Simulation summary

RbLiZn₂O₃ in #136, conduction electrons | HSE06 + SOC | thermopower S with 1e+18 carriers/cm³ at 600 K -447 μV K⁻¹ | thermopower S with 1e+19 carriers/cm³ at 600 K -253 μV K⁻¹ | thermopower S with 1e+20 carriers/cm³ at 600 K -94 μV K⁻¹
ZnH₂Se₂O₈ in #14, conduction electrons | r2SCAN + SOC | thermopower S with 1e+18 carriers/cm³ at 600 K -505 μV K⁻¹ | thermopower S with 1e+19 carriers/cm³ at 600 K -309 μV K⁻¹ | thermopower S with 1e+20 carriers/cm³ at 600 K -133 μV K⁻¹
Cu₃PO₄ (copper(I) phosphate) in #215, holes | HSE06 + SOC | thermopower S with 1e+18 carriers/cm³ at 600 K 761 μV K⁻¹ | thermopower S with 1e+19 carriers/cm³ at 600 K 563 μV K⁻¹ | thermopower S with 1e+20 carriers/cm³ at 600 K 366 μV K⁻¹ | thermopower S with 1e+21 carriers/cm³ at 600 K 177 μV K⁻¹
Ag2HgSiSe3S in Cm, electrons | r2SCAN + SOC (remark: The undoped crystal's own electrons and holes change the coefficient by 10 μV/K or more up to 10¹⁸ per cm³ at 900 K, and the second set's often at heavier doping and lower temperature too. Those values hang on the gap, and on giving electrons and holes the same relaxation time. r2SCAN usually makes a gap too narrow. HSE06 gives these bands a gap of 1.21 eV) | thermopower S with 1e+18 carriers/cm³ at 600 K -378 μV K⁻¹ | thermopower S with 1e+19 carriers/cm³ at 600 K -194 μV K⁻¹ | thermopower S with 1e+20 carriers/cm³ at 600 K -87 μV K⁻¹
SnAs₄Se₇ in #164, conduction electrons | r2SCAN + SOC (remark: The undoped crystal's own electrons and holes change the coefficient by 10 μV/K or more up to 10¹⁹ per cm³ at 600 K and up to 10¹⁹ at 900 K, and the second set's often at heavier doping and lower temperature too. Those values hang on the gap, and on giving electrons and holes the same relaxation time. r2SCAN usually makes a gap too narrow. HSE06 gives these bands a gap of 0.42 eV) | thermopower S with 1e+18 carriers/cm³ at 600 K -121 μV K⁻¹ | thermopower S with 1e+19 carriers/cm³ at 600 K -193 μV K⁻¹ | thermopower S with 1e+20 carriers/cm³ at 600 K -105 μV K⁻¹ | thermopower S with 1e+21 carriers/cm³ at 600 K -102 μV K⁻¹
TiSb2 in I4/mcm, electrons | r2SCAN + SOC (remark: The undoped crystal's own electrons and holes change the coefficient by 10 μV/K or more up to 10²¹ per cm³ at 300 K, up to 10²¹ at 600 K and up to 10²¹ at 900 K, and the second set's often at heavier doping and lower temperature too. Those values hang on the overlap, and on giving electrons and holes the same relaxation time. HSE06 gives these bands no gap) | thermopower S with 1e+18 carriers/cm³ at 600 K -27 μV K⁻¹ | thermopower S with 1e+19 carriers/cm³ at 600 K -27 μV K⁻¹ | thermopower S with 1e+20 carriers/cm³ at 600 K -32 μV K⁻¹ | thermopower S with 1e+21 carriers/cm³ at 600 K -54 μV K⁻¹
C₂H₃CuN₄ in #14, conduction electrons | HSE06 + SOC | thermopower S with 1e+18 carriers/cm³ at 600 K -679 μV K⁻¹ | thermopower S with 1e+19 carriers/cm³ at 600 K -480 μV K⁻¹ | thermopower S with 1e+20 carriers/cm³ at 600 K -284 μV K⁻¹ | thermopower S with 1e+21 carriers/cm³ at 600 K -101 μV K⁻¹
HgGa4P4Se in R3m, holes | HSE06 + SOC | thermopower S with 1e+18 carriers/cm³ at 600 K 524 μV K⁻¹ | thermopower S with 1e+19 carriers/cm³ at 600 K 328 μV K⁻¹ | thermopower S with 1e+20 carriers/cm³ at 600 K 152 μV K⁻¹ | thermopower S with 1e+21 carriers/cm³ at 600 K 62 μV K⁻¹
KPd₂O₃ in #166, conduction electrons | r2SCAN + SOC (remark: The undoped crystal's own electrons and holes change the coefficient by 10 μV/K or more up to 10¹⁹ per cm³ at 600 K and up to 10²⁰ at 900 K, and the second set's often at heavier doping and lower temperature too. Those values, of which some even have their sign reversed, hang on the gap, and on giving electrons and holes the same relaxation time. r2SCAN usually makes a gap too narrow. HSE06 gives these bands a gap of 1.71 eV) | thermopower S with 1e+18 carriers/cm³ at 600 K 136 μV K⁻¹ | thermopower S with 1e+19 carriers/cm³ at 600 K -224 μV K⁻¹ | thermopower S with 1e+20 carriers/cm³ at 600 K -409 μV K⁻¹ | thermopower S with 1e+21 carriers/cm³ at 600 K -217 μV K⁻¹
IrSe₂ (iridium diselenide) in #62, holes | r2SCAN + SOC (remark: The undoped crystal's own electrons and holes change the coefficient by 10 μV/K or more up to 10²¹ per cm³ at 300 K, up to 10²¹ at 600 K and up to 10²¹ at 900 K, and the second set's often at heavier doping and lower temperature too. Those values hang on the overlap, and on giving electrons and holes the same relaxation time. r2SCAN can close a real gap. HSE06 gives these bands no gap) | thermopower S with 1e+18 carriers/cm³ at 600 K 18 μV K⁻¹ | thermopower S with 1e+19 carriers/cm³ at 600 K 18 μV K⁻¹ | thermopower S with 1e+20 carriers/cm³ at 600 K 21 μV K⁻¹ | thermopower S with 1e+21 carriers/cm³ at 600 K 35 μV K⁻¹
PrAgPb in P63mc, electrons | HSE06 | thermopower S with 1e+18 carriers/cm³ at 600 K -25 μV K⁻¹ | thermopower S with 1e+19 carriers/cm³ at 600 K -25 μV K⁻¹ | thermopower S with 1e+20 carriers/cm³ at 600 K -28 μV K⁻¹ | thermopower S with 1e+21 carriers/cm³ at 600 K -34 μV K⁻¹
BeCdSi₂As₄ in #82, conduction electrons | r2SCAN + SOC | thermopower S with 1e+18 carriers/cm³ at 600 K -623 μV K⁻¹ | thermopower S with 1e+19 carriers/cm³ at 600 K -426 μV K⁻¹ | thermopower S with 1e+20 carriers/cm³ at 600 K -240 μV K⁻¹ | thermopower S with 1e+21 carriers/cm³ at 600 K -106 μV K⁻¹
La₂Be₂GeO₇ in #113, holes | r2SCAN + SOC | thermopower S with 1e+18 carriers/cm³ at 600 K 700 μV K⁻¹ | thermopower S with 1e+19 carriers/cm³ at 600 K 502 μV K⁻¹ | thermopower S with 1e+20 carriers/cm³ at 600 K 306 μV K⁻¹ | thermopower S with 1e+21 carriers/cm³ at 600 K 124 μV K⁻¹
Ag2GeO3 in P212121, holes | r2SCAN + SOC (remark: The undoped crystal's own electrons and holes change the coefficient by 10 μV/K or more up to 10¹⁹ per cm³ at 600 K and up to 10²⁰ at 900 K, and the second set's often at heavier doping and lower temperature too. Those values, of which some even have their sign reversed, hang on the gap, and on giving electrons and holes the same relaxation time. r2SCAN usually makes a gap too narrow. HSE06 gives these bands a gap of 1.29 eV) | thermopower S with 1e+18 carriers/cm³ at 600 K -247 μV K⁻¹ | thermopower S with 1e+19 carriers/cm³ at 600 K 286 μV K⁻¹ | thermopower S with 1e+20 carriers/cm³ at 600 K 311 μV K⁻¹ | thermopower S with 1e+21 carriers/cm³ at 600 K 139 μV K⁻¹
BaVN₂ in #64, holes | r2SCAN + SOC (remark: The undoped crystal's own electrons and holes change the coefficient by 10 μV/K or more up to 10¹⁸ per cm³ at 300 K, up to 10²⁰ at 600 K and up to 10²¹ at 900 K, and the second set's often at heavier doping and lower temperature too. Those values, of which some even have their sign reversed, hang on the gap, and on giving electrons and holes the same relaxation time. r2SCAN usually makes a gap too narrow) | thermopower S with 1e+18 carriers/cm³ at 600 K -52 μV K⁻¹ | thermopower S with 1e+19 carriers/cm³ at 600 K 14 μV K⁻¹ | thermopower S with 1e+20 carriers/cm³ at 600 K 237 μV K⁻¹ | thermopower S with 1e+21 carriers/cm³ at 600 K 134 μV K⁻¹
Cd₂P₃I in #15, conduction electrons | HSE06 + SOC | thermopower S with 1e+18 carriers/cm³ at 600 K -490 μV K⁻¹ | thermopower S with 1e+19 carriers/cm³ at 600 K -296 μV K⁻¹ | thermopower S with 1e+20 carriers/cm³ at 600 K -129 μV K⁻¹ | thermopower S with 1e+21 carriers/cm³ at 600 K -66 μV K⁻¹